DFT results

At the PET-MAD corrected by r²SCAN level, RuOsSi₂ (Fm-3m, cubic) (temperature: 1600) shows a thermal expansion anisotropy (α_max − α_min along the cell axes) from 300 K to 1600 K in MD with a DFT-corrected potential of 0.0 10⁻⁶/K.